First-principles data

crystal	space group	case	theory	remark	emission bandwidth at 0 K for electron capture by a center of charge +1 [eV]
monoclinic HfO2	P21/c	Ba_Hf, net spin 1 μB at charge +1 and 0 μB at charge 0	HISS	such values missed their lab check	0.59